Simulation summary

Crystal, Space group, Theory, Result
TiRuIrAl, F-43m, DFT (r2SCAN), √⟨u²⟩ per Cartesian component for Ti at 298 K 0.055 angstrom; √⟨u²⟩ per Cartesian component for Ru at 298 K 0.050 angstrom; √⟨u²⟩ per Cartesian component for Ir at 298 K 0.050 angstrom; √⟨u²⟩ per Cartesian component for Al at 298 K 0.062 angstrom
rhombohedral WCoZn2O6, R3, r2SCAN+U, √⟨u²⟩ per Cartesian component for Zn at 298 K 0.107 angstrom; √⟨u²⟩ per Cartesian component for Co at 298 K 0.073 angstrom; √⟨u²⟩ per Cartesian component for W at 298 K 0.062 angstrom; √⟨u²⟩ per Cartesian component for O at 298 K 0.083 angstrom
tetragonal NbZr4C5, I4/mmm, DFT (r2SCAN), √⟨u²⟩ per Cartesian component for Zr at 298 K 0.048 angstrom; √⟨u²⟩ per Cartesian component for Nb at 298 K 0.064 angstrom; √⟨u²⟩ per Cartesian component for C at 298 K 0.060 angstrom
triclinic Y3SbO7, P-1, DFT (r2SCAN), √⟨u²⟩ per Cartesian component for Y at 298 K 0.065 angstrom; √⟨u²⟩ per Cartesian component for Sb at 298 K 0.052 angstrom; √⟨u²⟩ per Cartesian component for O at 298 K 0.079 angstrom
rhombohedral Cr2Se3, R-3, DFT (r2SCAN), √⟨u²⟩ per Cartesian component for Cr at 298 K 0.079 angstrom; √⟨u²⟩ per Cartesian component for Se at 298 K 0.082 angstrom
rhombohedral Ge2Se3, R-3m, r2SCAN+rVV10, √⟨u²⟩ per Cartesian component for Ge at 298 K 0.112 angstrom; √⟨u²⟩ per Cartesian component for Se at 298 K 0.100 angstrom
rhombohedral ordered Cd0.5Zn0.5Se, R3m, r2SCAN+rVV10, √⟨u²⟩ per Cartesian component for Cd at 298 K 0.143 angstrom; √⟨u²⟩ per Cartesian component for Zn at 298 K 0.126 angstrom; √⟨u²⟩ per Cartesian component for Se at 298 K 0.117 angstrom
orthorhombic Dy2EuS4, Pnma, DFT (r2SCAN), √⟨u²⟩ per Cartesian component for Eu at 298 K 0.101 angstrom; √⟨u²⟩ per Cartesian component for Dy at 298 K 0.086 angstrom; √⟨u²⟩ per Cartesian component for S at 298 K 0.092 angstrom
Ba2TeS, R-3m, r2SCAN+rVV10, √⟨u²⟩ per Cartesian component for Ba at 298 K 0.107 angstrom; √⟨u²⟩ per Cartesian component for Te at 298 K 0.108 angstrom; √⟨u²⟩ per Cartesian component for S at 298 K 0.112 angstrom
TlScTe2, R-3m, r2SCAN+rVV10, √⟨u²⟩ per Cartesian component for Tl at 298 K 0.151 angstrom; √⟨u²⟩ per Cartesian component for Sc at 298 K 0.104 angstrom; √⟨u²⟩ per Cartesian component for Te at 298 K 0.101 angstrom
La2Be2O5, C2/c, DFT (r2SCAN), √⟨u²⟩ per Cartesian component for La at 298 K 0.075 angstrom; √⟨u²⟩ per Cartesian component for Be at 298 K 0.074 angstrom; √⟨u²⟩ per Cartesian component for O at 298 K 0.089 angstrom
orthorhombic calcium fluoride, Pnma, DFT (r2SCAN), √⟨u²⟩ per Cartesian component for Ca at 298 K 0.087 angstrom; √⟨u²⟩ per Cartesian component for F at 298 K 0.102 angstrom
triclinic NbLiCs2S4, P-1, r2SCAN+rVV10, √⟨u²⟩ per Cartesian component for Cs at 298 K 0.168 angstrom; √⟨u²⟩ per Cartesian component for Li at 298 K 0.167 angstrom; √⟨u²⟩ per Cartesian component for Nb at 298 K 0.121 angstrom; √⟨u²⟩ per Cartesian component for S at 298 K 0.158 angstrom
Cd3BeS4, P-43m, DFT (r2SCAN), √⟨u²⟩ per Cartesian component for Cd at 298 K 0.119 angstrom; √⟨u²⟩ per Cartesian component for Be at 298 K 0.109 angstrom; √⟨u²⟩ per Cartesian component for S at 298 K 0.102 angstrom
orthorhombic Ir3RuO8, Immm, DFT (r2SCAN), √⟨u²⟩ per Cartesian component for Ru at 298 K 0.045 angstrom; √⟨u²⟩ per Cartesian component for Ir at 298 K 0.043 angstrom; √⟨u²⟩ per Cartesian component for O at 298 K 0.062 angstrom
trigonal CdPb2Br6, P-3, r2SCAN+rVV10, √⟨u²⟩ per Cartesian component for Pb at 298 K 0.168 angstrom; √⟨u²⟩ per Cartesian component for Cd at 298 K 0.173 angstrom; √⟨u²⟩ per Cartesian component for Br at 298 K 0.161 angstrom
trigonal MnZn3S4, P3m1, DFT (r2SCAN), √⟨u²⟩ per Cartesian component for Zn at 298 K 0.109 angstrom; √⟨u²⟩ per Cartesian component for Mn at 298 K 0.116 angstrom; √⟨u²⟩ per Cartesian component for S at 298 K 0.099 angstrom
trigonal Mg4Sb2O9, P-3c1, DFT (r2SCAN), √⟨u²⟩ per Cartesian component for Mg at 298 K 0.069 angstrom; √⟨u²⟩ per Cartesian component for Sb at 298 K 0.053 angstrom; √⟨u²⟩ per Cartesian component for O at 298 K 0.069 angstrom
orthorhombic In2Ba, Imma, DFT (r2SCAN), √⟨u²⟩ per Cartesian component for Ba at 298 K 0.116 angstrom; √⟨u²⟩ per Cartesian component for In at 298 K 0.110 angstrom
orthorhombic AlCa3P3, Cmce, DFT (r2SCAN), √⟨u²⟩ per Cartesian component for Ca at 298 K 0.105 angstrom; √⟨u²⟩ per Cartesian component for Al at 298 K 0.089 angstrom; √⟨u²⟩ per Cartesian component for P at 298 K 0.097 angstrom
Mg6Ge2Si, Immm, DFT (r2SCAN), √⟨u²⟩ per Cartesian component for Mg at 298 K 0.099 angstrom; √⟨u²⟩ per Cartesian component for Ge at 298 K 0.083 angstrom; √⟨u²⟩ per Cartesian component for Si at 298 K 0.084 angstrom
Cs2Sr2BiSb, P4mm, r2SCAN+rVV10, √⟨u²⟩ per Cartesian component for Cs at 298 K 0.210 angstrom; √⟨u²⟩ per Cartesian component for Sr at 298 K 0.138 angstrom; √⟨u²⟩ per Cartesian component for Bi at 298 K 0.141 angstrom; √⟨u²⟩ per Cartesian component for Sb at 298 K 0.139 angstrom
ErBi2O4Cl, P4/mmm, DFT (r2SCAN), √⟨u²⟩ per Cartesian component for Er at 298 K 0.075 angstrom; √⟨u²⟩ per Cartesian component for Bi at 298 K 0.074 angstrom; √⟨u²⟩ per Cartesian component for O at 298 K 0.083 angstrom; √⟨u²⟩ per Cartesian component for Cl at 298 K 0.129 angstrom
tetragonal InBa2O3Br, P4/nmm, DFT (r2SCAN), √⟨u²⟩ per Cartesian component for Ba at 298 K 0.096 angstrom; √⟨u²⟩ per Cartesian component for In at 298 K 0.075 angstrom; √⟨u²⟩ per Cartesian component for O at 298 K 0.119 angstrom; √⟨u²⟩ per Cartesian component for Br at 298 K 0.113 angstrom